First-principles data

TM predicts that HfTiCu₃ (P4/nmm) has a density of states within about 0.2 eV of the Fermi energy of 0.503 states/eV per atom.

PBEsol gives a (0 1 0) slab of W₇Ag (Cmmm) (t_film = 8.9 Å) a density of states within about 0.2 eV of the Fermi energy of 0.724 states/eV per atom.

HSE06 predicts that a (0001)-oriented slab of YbAl₂Ge₂ (≈14-Å-thick layer) (remark: doubtful) has a density of states within about 0.2 eV of the Fermi energy of 0.073 states/eV per atom.

SG4 gives a (1 0 0) slab of TiTa (P4/nmm) (t_film = 11.4 Å) a density of states within about 0.2 eV of the Fermi energy of 1.548 states/eV per atom.

PBEsol gives a (0 0 1) slab of Ti₂Sn (I4/mmm) (t_film = 4.5 Å) a density of states within about 0.2 eV of the Fermi energy of 1.923 states/eV per atom.

r2SCAN predicts that the (100) surface of Ti6C2N (P42/mnm) (7.4 Å film) has a density of states within about 0.2 eV of the Fermi energy of 0.730 states/eV per atom.

HSE06 gives a (101̄0) slab of Mg₃Ir₂PdIn₃ (P6̄2m) (t_film = 19.9 Å) a density of states within about 0.2 eV of the Fermi energy of 0.333 states/eV per atom.

HSE06 predicts that Pd₃Te₂ (R32) has a density of states within about 0.2 eV of the Fermi energy of 0.286 states/eV per atom.

r2SCAN+SOC gives Y₃Pd₂Sn₃ (P6̄2m) a density of states within about 0.2 eV of the Fermi energy of 0.491 states/eV per atom.

HSE06 gives a (0 0 1) slab of Ag₄Cu₅ (P1̄) (t_film = 11.6 Å) a density of states within about 0.2 eV of the Fermi energy of 0.238 states/eV per atom.

LDA gives a (1 0 0) slab of Y₂Pd₂Au (P4/mbm) (t_film = 7.4 Å) (remark: doubtful) a density of states within about 0.2 eV of the Fermi energy of 0.526 states/eV per atom.

HSE06 gives a (0 1 0) slab of Fe₂CoNi₃ (Cmmm) (t_film = 5.2 Å) a density of states within about 0.2 eV of the Fermi energy of 0.350 states/eV per atom and a maximum site-projected spin moment of 3.422 μB.

PBEsol+SOC predicts that the (001) surface of Co2Ni (I41/amd) (10.3 Å film) has a density of states within about 0.2 eV of the Fermi energy of 1.208 states/eV per atom, a maximum site-projected spin moment of 1.891 μB and a largest orbital moment magnitude on any atom of 0.101 μB.

r2SCAN gives the (100) surface of Pd8Cu2In (C2/m) (6.6 Å film) a density of states within about 0.2 eV of the Fermi energy of 0.841 states/eV per atom.

r2SCAN+rVV10 gives a (112̄0) slab of Sc₄Cu₂ZnAl (R3̄m) (t_film = 7.0 Å) a density of states within about 0.2 eV of the Fermi energy of 0.860 states/eV per atom.

r2SCAN+D3(BJ) predicts that V₃Cu (Cmmm) has a density of states within about 0.2 eV of the Fermi energy of 0.858 states/eV per atom and a Fermi velocity averaged over the Fermi surface of 3.495 10⁵ m/s.

LDA predicts that HfTa2Te6 (C2/m) has a density of states within about 0.2 eV of the Fermi energy of 0.590 states/eV per atom.

TM predicts that a (001) film of Sc3GeS2 (about 11 Å thick ({110} on the underlying cubic axes), with Ga for the outermost Sc) has a density of states within about 0.2 eV of the Fermi energy of 0.345 states/eV per atom.

r2SCAN predicts that GaAl₅ (P6̄m2) (remark: doubtful) has a density of states within about 0.2 eV of the Fermi energy of 0.348 states/eV per atom.

PBEsol predicts that a (101̄0) slab of V₆Au (R3̄) (t_film = 9.7 Å) has a density of states within about 0.2 eV of the Fermi energy of 1.179 states/eV per atom.

PBEsol predicts that Ti2GaC (R3m) has a density of states within about 0.2 eV of the Fermi energy of 0.322 states/eV per atom and a Fermi velocity averaged over the Fermi surface of 4.468 10⁵ m/s.

PBEsol predicts that a (101̄0)-oriented slab of ScPtSn (≈8-Å-thick layer) has a density of states within about 0.2 eV of the Fermi energy of 0.848 states/eV per atom.

PBEsol gives a (0 0 1) slab of Au₅Ag₆Zn (Immm) (t_film = 12.0 Å) a density of states within about 0.2 eV of the Fermi energy of 0.261 states/eV per atom.

mBEEF gives a (1 1 0) slab of Ba₄CuZn (P4/mmm) (t_film = 11.3 Å) a density of states within about 0.2 eV of the Fermi energy of 1.063 states/eV per atom.

HSEsol predicts that a (100) film of Ta4N5 (about 14 Å thick, with O for the outermost N) has a density of states within about 0.2 eV of the Fermi energy of 0.227 states/eV per atom.

LDA gives CaZn2AlSi (Imm2) a density of states within about 0.2 eV of the Fermi energy of 0.202 states/eV per atom.

SCAN+rVV10 gives a (1 1 0) slab of ZrRuRhGa (F4̄3m) (t_film = 4.4 Å) a density of states within about 0.2 eV of the Fermi energy of 0.590 states/eV per atom.

PBEsol gives the (11-20) surface of PdNi3GeSi (P3m1) (5.9 Å film) a density of states within about 0.2 eV of the Fermi energy of 0.683 states/eV per atom.

PBEsol predicts that Mg₄YPt₅ (P4/mmm) has a density of states within about 0.2 eV of the Fermi energy of 0.244 states/eV per atom, a C11 of 118.9 GPa, a C12 of 139.7 GPa, a C13 of 106.9 GPa, a C33 of 217.9 GPa and a C44 of 56.34 GPa.

vdW-DF2 predicts that Co₂PtPd (P4/mmm) has a density of states within about 0.2 eV of the Fermi energy of 1.134 states/eV per atom, a spin polarization near the Fermi level of -69.75 % and a maximum site-projected spin moment of 1.835 μB.

MS-PBEl gives WMoSi2 (P4mm) a density of states within about 0.2 eV of the Fermi energy of 0.304 states/eV per atom and a Fermi velocity averaged over the Fermi surface of 4.367 10⁵ m/s.

WC predicts that a (112̄0) slab of ordered Mg₁.₅Zn₁.₅La (R3m) (t_film = 5.0 Å) (remark: doubtful) has a density of states within about 0.2 eV of the Fermi energy of 0.786 states/eV per atom.